Calculated properties

| compound | system | functional | remark | charge state stable throughout the band gap of In0.5Ga0.5As [e] |
|---|---|---|---|---|
| As dangling bond backed by one each of Al, Ga and In, with an Cl atom added, near the interface of Al2O3 on As-terminated In0.5Ga0.5As(001) | 1.1 Å deep in In0.5Ga0.5As, interface 1, top As-terminated In0.5Ga0.5As(001)/Al2O3 interface | DFT-HSE06 | one site in one model; shallow levels aren't counted; a lower structure may be missing; the passivant doesn't stay bonded at the defect; the defect moves or rebonds away from this site | 0.00 |